When KNaTl2Cl8 [I-4] (-1% uniaxial strain along [100]) is calculated with DD-r²SCANH, the calculated smallest direct gap is 4.853 eV. When C16H4Cl4N4 [P-1] (+1% biaxial strain in the (001) plane, other dimensions held) is calculated with PBE0, the calculated smallest direct gap is 3.040 eV. We ran HSE06@PBE on yttrium oxide [Pbcn] and found that its calculated smallest direct gap is 6.171 eV. In experiments on Y2O3 (cubic, Ia-3), the band gap is 5.6 eV. We ran DFT-HSE06 on BaAg2GeSe2Te2 [Fmm2] (on the lattice of BaAg2SiSe2Te2) and found that its calculated smallest direct gap is 0.873 eV.